SSe7Sn3Ti (space group P3m1)
functional: HSE12
calculated smallest direct gap: 1.303 eV

W2Co8NiGa (space group P3m1)
functional: r2SCAN
remark: doubtful: it includes the strain energy of another functional's geometry
formation energy: 0.13 eV/atom